[r²SCAN] SrCuAs [P6₃/mmc]: crystallographic density D_x = 5.61 g/cm^3, ΔE vs. competing phases = -83 meV/atom, cohesion energy = 3.80 eV per atom
[r²SCAN] LiHf2PTe2 [P-3m1]: crystallographic density D_x = 8.11 g/cm^3, cohesion energy = 4.90 eV per atom, N(E_F) = 0.216 per eV per atom
[r²SCAN] Sr₂LuTaO₆ [I4/m]: crystallographic density D_x = 7.55 g/cm^3, ΔE vs. competing phases = 10 meV/atom, cohesion energy = 6.76 eV per atom
[r2SCAN+U] Sr₃Ni₂O₆ [C2/c]: crystallographic density D_x = 5.58 g/cm^3, ΔE vs. competing phases = 60 meV/atom
[r²SCAN] Na₅LiO₃ [P3̄m1]: crystallographic density D_x = 2.41 g/cm^3, ΔE vs. competing phases = 34 meV/atom, cohesion energy = 3.15 eV per atom
[r²SCAN] Mn₂Co [I4/mmm]: crystallographic density D_x = 7.45 g/cm^3, cohesion energy = 3.96 eV per atom, N(E_F) = 0.15 per eV per atom
[r²SCAN] Li₈Sb₂O₉ [P1̄]: crystallographic density D_x = 4.03 g/cm^3, ΔE vs. competing phases = 1 meV/atom, cohesion energy = 4.31 eV per atom
[r²SCAN] Cs₂Ni₂O₃ [I4/mmm]: crystallographic density D_x = 3.57 g/cm^3, ΔE vs. competing phases = 224 meV/atom, cohesion energy = 3.78 eV per atom
[r²SCAN] CaSO₄ [P4₂/mcm]: crystallographic density D_x = 2.82 g/cm^3, ΔE vs. competing phases = 205 meV/atom, cohesion energy = 4.92 eV per atom; vs expt.: CaSO4 (Cmcm): cohesive energy 2887.8 kJ/mol (298 K, enthalpy of atomisation at 298.15 K); CaSO4 (anhydrite, Cmcm): density 2.98 g/cm³ (specific gravity)
[r²SCAN] Ag₂BeSiS₄ [I4̄]: crystallographic density D_x = 4.14 g/cm^3, ΔE vs. competing phases = -3 meV/atom, cohesion energy = 3.91 eV per atom
[r²SCAN] WRh [Pmma]: crystallographic density D_x = 16.29 g/cm^3, ΔE vs. competing phases = 55 meV/atom, cohesion energy = 6.85 eV per atom, N(E_F) = 0.69 per eV per atom
[r²SCAN] LuCr₂Si₂ [I4/mmm], nonmagnetic calculation: crystallographic density D_x = 7.42 g/cm^3, cohesion energy = 4.44 eV per atom, N(E_F) = 1.06 per eV per atom